Compound	Space group	Method	Imaginary dielectric function ε2 (interband only) at 3 eV	Imaginary dielectric function ε2 (interband only) at 5 eV
Zr3Pd	Pm-3n	r²SCAN	8.3	9.6